First-principles data

When Nb on Hf's site near the interface of amorphous HfO2 on amorphous SiO2 (0.2 Å into the amorphous HfO2 from interface 2, at a site bonded to 7 O) is calculated with r2SCAN (remark: one site in one model; a metastable level in HSE06; includes a wider rearrangement of the stack; not converged with the cell's size; the same calculation in HSE06 missed its lab check), the Et − Ev (-2/-3), a-HfO2 is 3.35 eV.